First-principles data

rVV10 gives C14H14N4S6 (No. 2) a calculated band gap of 0.24 eV.
DD-PBE0 gives Mg3Al2P4 (C2/c) a calculated band gap of 1.87 eV.